compound & space group & functional & volume [A^3/atom] \\
\hline
TiSiC$_{2}$ & P6$_{3}$mc, #186 & PBEsol & 11.6 \\